compound	symmetry	functional	remark	net magnetic moment μ [Bohr magnetons per atom]
orthorhombic Mo2 Si6 Ta1	C222, no. 21	r²SCAN	-	0.00
monoclinic Ba1 Cl6 Cs2 Ge1	Cm, no. 8	r²SCAN	-	0.00
cubic Cr3 Ni2 O12 Rb2	P2_13, no. 198	r2SCAN+U	the magnetic order is undecided	0.00
LiMn2Te3	R3m	r²SCAN	the magnetic order is undecided	0.67
hexagonal cesium tetragermanate	P6_3/m, no. 176	r2SCANh	-	0.00
zinc-blende GaAs	F-43m	r²SCAN	-	0.00
monoclinic Al1 Au2 Fe1 O4	C2/m, no. 12	r2SCAN+U	-	0.00
rhombohedral Bi3 In3 Ni7 Pb1 Th1 Zr6	R3, no. 146	r2SCAN+rVV10	-	0.00